Calculated properties

orthorhombic TaBiV<sub>2</sub>O<sub>10</sub> (space group Amm2), using the TaNbV<sub>2</sub>O<sub>10</sub> cell parameters by PBEsol+U → lowest optical phonon frequency at Γ (imaginary shown as negative) -57.99 1/cm